DFT results

MGGAC run on Y2ScN3 [Cmc21, no. 36], Cd(Sc) center, doped with 25% cadmium (remark: doubtful: the moment doesn't fit the electron count, so bands are partly filled on this k-mesh) finished: total magnetization of the cell = 0.704 Bohr magnetons, highest spin moment of any atom = 0.151 Bohr magnetons
GGA-PBEsol run on HfV2O6 [C2/m] finished: θ_D from elastic constants = 379.1 K
r2SCAN meta-GGA run on HfTaNb [P3m1, no. 156], (11-20) facet, 9.4 Å slab finished: electronic density of states near the Fermi level (within about 0.2 eV) = 1.275 states/eV per atom
r2SCAN meta-GGA run on Hf3Cu2Al7 [R-3m, no. 166] finished: formation enthalpy = -0.40 eV atom⁻¹